Task: estimate the DFT-HSE06 result for a pair made of a N dopant on a C site and a Si monovacancy in 4H-carborundum (remark: N_C–v_Si can rearrange into a lower defect).
Answer: total spin moment for q = +1 0 Bohr magnetons, total spin moment for q = 0 1 Bohr magnetons, total spin moment for q = -1 2 Bohr magnetons, total spin moment for q = -2 1 Bohr magnetons and total spin moment for q = -3 0 Bohr magnetons

Task: estimate the DFT-HSE06 result for a pair made of a Ba dopant on a Hf site and a Zr dopant on a Hf site in monoclinic hafnium dioxide in P2₁/c.
Answer: total spin moment for q = -2 0 Bohr magnetons

Task: estimate the DFT-HSE06 result for a pair made of a Cl dopant on an O site and an Al monovacancy in sapphire (aluminium oxide) (remark: Cl_O–v_Al(+2) can rearrange into a lower defect; Cl_O–v_Al can rearrange into a lower defect; another spin is within 0.1 eV).
Answer: total spin moment for q = +2 2 Bohr magnetons

Q: What does DFT-HSE06 give for a pair made of a Ga dopant on a Hf site and a Sr dopant on a Hf site in HfZrO₄ (hafnium zirconate) in Pc (modeled as an ordered alloy) (remark: the host may rearrange around Ga_Hf–Sr_Hf(-1))?
A: The total spin moment for q = -1 is 0 Bohr magnetons.

Q: What does DFT-HSE06 give for a pair made of a Ge dopant on a Ga site and a Sn dopant on a Ga site in GaN (gallium(III) nitride)?
A: The total spin moment for q = +2 is 0 Bohr magnetons.

Q: What does DFT-HSE06 give for a Cl dopant on an O site in monoclinic zirconium oxide?
A: The total spin moment for q = +1 is 0 Bohr magnetons, the total spin moment for q = 0 is 1 Bohr magnetons and the total spin moment for q = -1 is 0 Bohr magnetons.

Task: estimate the DFT-HSE06 result for a pair made of Ga on a lattice site and Sn on a lattice site in Si (elemental silicon).
Answer: total spin moment for q = 0 1 Bohr magnetons and total spin moment for q = -1 0 Bohr magnetons

Task: estimate the DFT-HSE06 result for F on O's site next to Hf on In's site in bixbyite In2O3 in Ia-3.
Answer: total spin moment for q = +2 0 Bohr magnetons

Task: estimate the DFT-HSE06 result for C on O's site in beta-Ga2O3 in C2/m.
Answer: total spin moment for q = +4 0 Bohr magnetons, total spin moment for q = 0 0 Bohr magnetons, total spin moment for q = -1 1 Bohr magnetons and total spin moment for q = -2 0 Bohr magnetons

Q: What does DFT-HSE06 give for a pair made of a N dopant on an O site and interstitial H in quartz (silicon dioxide) in P3₂21?
A: The total spin moment for q = +1 is 1 Bohr magnetons and the total spin moment for q = 0 is 0 Bohr magnetons.

Task: estimate the DFT-HSE06 result for W on In's site next to a vacancy of In in InGaZnO4 in P2/m (an ordered alloy).
Answer: total spin moment for q = +2 2 Bohr magnetons, total spin moment for q = +1 1 Bohr magnetons, total spin moment for q = 0 0 Bohr magnetons and total spin moment for q = -1 1 Bohr magnetons

Task: estimate the DFT-HSE06 result for a pair made of a Cu dopant on a Ga site and a N dopant on an As site in GaAs (gallium(III) arsenide).
Answer: total spin moment for q = -1 1 Bohr magnetons and total spin moment for q = -2 0 Bohr magnetons

Q: What does DFT-HSE06 give for N on O's site next to O on N's site in Si2N2O in Cmc21?
A: The total spin moment for q = +1 is 1 Bohr magnetons, the total spin moment for q = 0 is 0 Bohr magnetons and the total spin moment for q = -2 is 0 Bohr magnetons.